Calculated properties

crystal  symmetry  theory  computed Eg [eV]
orthorhombic TlPSeS2  No. 71  hybrid DFT (HSE06)  2.1